Computed values

| crystal | system | method | distance between Pd and N [angstrom] | minimum Pd–O distance between central atom and ligand [angstrom] | longest Pd–O distance from the central atom to a ligand [angstrom] | minimum N-Pd-O angle [degrees] | maximum N-Pd-O angle [degrees] | O–Pd–O valence angle [degrees] |
|---|---|---|---|---|---|---|---|---|
| gaseous Pd(NH2)(acac)⁺ | doublet, cation of: (acetylacetonato)(amido)palladium | ωB97X-D3(BJ) | 1.933 | 1.918 | 1.938 | 87 | 177 | 96 |